Calculated properties

O solute at an asymmetric (10 -9 -1 7)/(5 -11 6 7) boundary (θ = 22°) in HCP Ru, lowest-energy configuration from the search, coverage 1.69 nm⁻² by r²SCAN (remark: the solute changed the boundary's structure) → minimum O–Ru separation 1.93 Å, average net Bader charge per O solute atom -0.96 e, average Voronoi volume of the O solute atoms 12.1 Å^3